Calculated properties

- porous low-k organosilicate glass (SiCOH) with two methyl groups per three Si atoms (simulated as Si27C18O45H54), reaction Si-O + HCl → Si-Cl + H-O of one molecule with one Si-O bond, site selected as typical, Si–O distance 1.62 Å, first shell of 3 O and 1 C for the attacked Si and 2 Si for the leaving O, Si–O–Si = 141°: r2SCAN on r2SCAN+rVV10 geometries (remark: the same calculation in r2SCAN+rVV10 missed its lab check on reaction energies; the glass is a bond-switching model) reaction energy (from the free gas and the empty glass, negative if favourable) 0.52 eV
- CCHO* → CCO* + H* on Ru(10-11): r2SCAN+rVV10//rev-vdW-DF2 (remark: not checked against measurements) reaction energy (each species adsorbed separately) -0.29 eV
- CH2C(N)N* dissociation to CH2CN* + N* on the NiSi(111) surface exposing both Ni and Si: r2SCAN+rVV10//rev-vdW-DF2 (remark: not checked against measurements) reaction energy (each species adsorbed separately) 0.07 eV
- the reaction CH2CHCH2O* → CH2CHCHO* + H* on Cu(111): r2SCAN+rVV10//rev-vdW-DF2 (remark: not checked against measurements) reaction energy (each species adsorbed separately) 0.06 eV
- reaction Ir(hfac)* → Ir* + hfac* on Ir(211), hfac: hexafluoroacetylacetonate: optB88-vdW//rev-vdW-DF2 (remark: this method puts whole depositions too far uphill) reaction energy (each species adsorbed separately) -0.02 eV
- reaction Ta(HI)N* → TaN* + HI* on N-terminated ε-TaN(10-11): rev-vdW-DF2 (remark: this method puts whole depositions too far uphill) reaction energy (each species adsorbed separately) -0.34 eV
- SiHCl3* → SiHCl2* + Cl* on the Mo/Si-terminated (110) surface of tetragonal MoSi2: RPBE//rev-vdW-DF2 (remark: not checked against measurements) reaction energy (each species adsorbed separately) -0.05 eV
- clean (110)-oriented NiAl surface, reaction H2 → H* + H*, 0.92 nm² of surface per supercell: rev-vdW-DF2//r2SCAN+rVV10 (remark: not checked against measurements) reaction energy (from the separated reactants to the adsorbed products, with the surface annealed) -0.57 eV
- the reaction CH3CH* → CH2CH* + H* on W(110): optB88-vdW//rev-vdW-DF2 (remark: not checked against measurements) reaction energy (each species adsorbed separately) -0.75 eV
- clean C54-TiSi2(001) surface, reaction Ru(cymene)(chd) → Ru(cymene)* + chd* (with further changes of bonds; Ru(cymene)(chd) = (1,3-cyclohexadiene)(p-cymene)ruthenium), 1.57 nm² of surface per supercell: optB88-vdW//r2SCAN+rVV10 (remark: not checked against measurements; the slab has a lower form) reaction energy (from the separated reactants to the adsorbed products) -3.85 eV
- a-SiO2 with an OH site density of 4.1 sites/nm², reaction [C4H10O3P]* + Mo(CO)6 → [C4H10O3P]Mo(CO)5* + CO at a full inhibitor layer of butylphosphonic acid (bound by BuPO3H2 + OH* → PC4H10O3* + H2O; 3.4 per nm²), less one molecule per cell,, 1.45 nm² of surface per supercell: ωB97M-V//r2SCAN+rVV10 (remark: not checked against measurements; one patch of a glass that a learned potential made; the separated products may be too high; the slab has a lower form) reaction energy (from the separated reactants to the separated products) -0.03 eV
- reaction CH* → C* + H* on Al-terminated θ-CuAl2(001): RPBE//rev-vdW-DF2 (remark: not checked against measurements) reaction energy (each species adsorbed separately) 1.08 eV
- Si0.5Ge0.5(100) (2×1) reconstruction with one Cl on each atom of the dimers, etch step (*Si)2GeCl2 + H(g) → (*Si)GeHCl2 + *Si• (H• breaking the Ge-Si back bond, from the Ge side; once the site has reacted with 1 Cl2), initial first coordination shell of one Ge: Cl at 2.14, 2.24 Å and Si at 2.37, 2.46 Å, in-plane cell area 1.22 nm²: rev-vdW-DF2//r2SCAN+rVV10 (remark: not checked against measurements; includes the strain of a crowded layer; one random arrangement of the alloy) reaction energy (from the separated reactants to the product) -1.91 eV, reaction energy (from the separated reactants to the product, at the best site found) -2.08 eV
- borophosphosilicate glass with three B and two P to 14 Si (modelled as Si28B6P4O75), reaction Si-O + H2 → Si-H + H-O of one molecule with one Si-O bond, at one 1.6 Å bond picked for a low transition state, with the attacked Si bonded to 4 O, and the leaving O to 2 Si at an angle of 149° to the bond: r2SCAN on r2SCAN+rVV10 geometries (remark: the same calculation in r2SCAN+rVV10 missed its lab check on reaction energies; the glass is a bond-switching model) reaction energy (from the free gas and the empty glass, negative if favourable) 1.04 eV
- CH3NH2* dissociation to CH3NH* + H* on the TiN(100) surface exposing both N and Ti: optB88-vdW//rev-vdW-DF2 (remark: not checked against measurements) reaction energy (each species adsorbed separately) 0.64 eV
- phosphosilicate glass with one P to eight Si (modelled as Si32P4O74), reaction P-O + HCl → P-Cl + H-O of one molecule with one P-O bond, mean over 3 typical bonds: PBE0-D3(BJ) on r2SCAN+rVV10 geometries (remark: the same calculation in r2SCAN+rVV10 missed its lab check on reaction energies; the glass is a bond-switching model) reaction energy (from the free gas and the empty glass, negative if favourable) 0.72 eV
- MoCl4* + BH2* → MoCl3* + BH2Cl* on Mo(110): r2SCAN+rVV10//rev-vdW-DF2 (remark: this method puts whole depositions too far uphill) reaction energy (each species adsorbed separately) 1.30 eV
- adsorbate-free amorphous HfO2, etch step ClF3(g) → ClF (near the surface, with no covalent bond to it) + F (on 1 Hf) + F (on 1 O) (ClF3 breaking its Cl-F bond), periodic surface cell, 1.19 nm² in area: rev-vdW-DF2//r2SCAN+rVV10 (remark: not checked against measurements; one patch of a glass that a learned potential made) reaction energy (from the separated reactants to the product) -2.00 eV
- hydrogenated a-C containing 36 atom % H (C96H54 supercell), reaction C=C + H2O → C(OH)-CH of one molecule with one C=C bond, at one 1.35 Å bond picked for a low transition state, with the attacked C bonded to 3 C, and the double bond's other C to 3 C at angles of 109° and 115° to the bond: rev-vdW-DF2 on r2SCAN+rVV10 geometries (remark: the same calculation in r2SCAN+rVV10 missed its lab check on reaction energies; the glass is a bond-switching model) reaction energy (from the free gas and the empty glass, negative if favourable) 0.19 eV
- surface reaction Rh(CH3)(CO)2(ads) + H(ads) → Rh(CO)2(ads) + CH4(ads) on Rh(111): RPBE//rev-vdW-DF2 (remark: this method puts whole depositions too far uphill) reaction energy (each species adsorbed separately) -0.35 eV
- the reaction B2* → 2 B* on Ru/Si-terminated CsCl-type RuSi(110): r2SCAN+rVV10//rev-vdW-DF2 (remark: not checked against measurements) reaction energy (each species adsorbed separately) 0.40 eV
- a-Ta2O5 with an OH site density of 4.7 sites/nm², reaction [C2H5O]* + HfCl4 → Cl* + [C2H5O]HfCl3 at a full inhibitor layer of ethanol (bound by EtOH + OH* → C2H5O* + H2O; 4.7 per nm²), 1.27 nm² of surface per supercell: rev-vdW-DF2//r2SCAN+rVV10 (remark: not checked against measurements; one patch of a glass that a learned potential made; the slab has a lower form) reaction energy (from the separated reactants to the separated products) 0.01 eV
- reaction Ir(Me-amd)(CO)2* → Ir(CO)2* + Me-amd* on Si-terminated IrSi(011) (axes b < a < c), Me-amd: N,N'-dimethylacetamidinate: RPBE//rev-vdW-DF2 (remark: this method puts whole depositions too far uphill) reaction energy (each species adsorbed separately) -1.31 eV
- SiH3CH3* → CH3* + SiH3* on Si-terminated NbSi2(10-12): rev-vdW-DF2 (remark: not checked against measurements) reaction energy (each species adsorbed separately) -0.40 eV
- CH2CHCH2* → CH2CHCH* + H* on Ni(111): optB88-vdW//rev-vdW-DF2 (remark: not checked against measurements) reaction energy (each species adsorbed separately) 0.04 eV
- step in which adsorbed Al(CH3)3 and adsorbed IrCl(CO)3 react to give adsorbed Al(CH3)3Cl and adsorbed Ir(CO)3 on Al/Ir-terminated IrAl(110): RPBE//rev-vdW-DF2 (remark: this method puts whole depositions too far uphill; a bond is so stretched that an adsorbate may be little more than its pieces) reaction energy (each species adsorbed separately) -0.21 eV
- SiCH3* + H* → CH4* + Si* on the Si-terminated PtSi(011) surface (b < a < c): rev-vdW-DF2 (remark: not checked against measurements) reaction energy (each species adsorbed separately) 0.75 eV
- amorphous MoO3 with 4.1 OH/nm² (model of the native oxide on Mo), reaction O-H* + MoO2Cl2 → O-MoO2Cl* + HCl, 1.46 nm² of surface per supercell: rev-vdW-DF2//r2SCAN+rVV10 (remark: not checked against measurements; one patch of a glass that a learned potential made) reaction energy (from the separated reactants to the separated products) 0.11 eV
- amorphous SiCN:H with a hydrogen content of 21 at.% (simulation cell Si46N32C26H28), reaction Si-H + HF → Si-F + H2 of one molecule with one Si-H bond, at one 1.49 Å Si–H bond selected for a low transition-state energy, attacked Si coordinated by 1 H, 1 N and 2 C, leaving H by 1 Si: r2SCAN on r2SCAN+rVV10 geometries (remark: the same calculation in r2SCAN+rVV10 missed its lab check on reaction energies; the glass is a bond-switching model; other bonds change too; this glass's gap and easiest reactions may be those of defects) reaction energy (from the free gas and the empty glass, with the by-product removed to the gas, negative if favourable) -1.60 eV
- a-Al2O3 with an OH site density of 7.2 sites/nm², reaction [C2H5O]* + MoO2Cl2 → Cl* + [C2H5O]MoO2Cl at a full inhibitor layer of ethanol (bound by EtOH + OH* → C2H5O* + H2O; 5.4 per nm²), 1.11 nm² of surface per supercell: ωB97M-V//r2SCAN+rVV10 (remark: not checked against measurements; one patch of a glass that a learned potential made; the slab has a lower form) reaction energy (from the separated reactants to the adsorbed products) -0.76 eV
- amorphous Si4O5N2, reaction Si-O + NH3 → Si-NH2 + H-O of one molecule with one Si-O bond, at one 1.61 Å bond picked as typical, with the attacked Si bonded to 3 O and 1 N, and the leaving O to 2 Si at an angle of 149° to the bond: PBE0-D3(BJ) on r2SCAN+rVV10 geometries (remark: the same calculation in r2SCAN+rVV10 missed its lab check on reaction energies; a learned potential made the glass; other bonds change too) reaction energy (from the free gas and the empty glass, negative if favourable) 1.58 eV
- clean vicinal Si(001)-2×1 with rebonded SB steps, reaction SiHCl(g) → SiHCl* (addition to dangling bonds; the Si atom bridges the two sites) at the two atoms of the upper terrace's last dimer (bare Si and bare Si), slab model with a 4.73 nm² lateral cell: r2SCAN+rVV10 (remark: not checked against measurements; the steps were kept buckled, though a level form with spins is lower in some methods) reaction energy (from the separated reactants to the product) -3.23 eV